First-principles data

With HSE06 + SOC, we obtain for negative charge carriers (e⁻) in Ag2HgSnTe2S2 (C2, #5) a maximum power factor divided by relaxation time at 300 K of 1.5 ×10¹⁰ W/(m K² s), a maximum power factor divided by relaxation time at 600 K of 6.9 ×10¹⁰ W/(m K² s) and a maximum power factor divided by relaxation time at 900 K of 16 ×10¹⁰ W/(m K² s).
With r²SCAN + SOC, we obtain for electrons in Ti2GeO6 (Ibam) a maximum power factor divided by relaxation time at 300 K of 12 ×10¹⁰ W/(m K² s), a maximum power factor divided by relaxation time at 600 K of 25 ×10¹⁰ W/(m K² s) and a maximum power factor divided by relaxation time at 900 K of 29 ×10¹⁰ W/(m K² s).